Crystal, Symmetry, Method, Remark, Formation energy from the elements [eV atom⁻¹]
Th₄PNAs₂O₂, Pm, hybrid DFT (HSE06), doubtful: it includes the strain energy of another functional's geometry, -2.16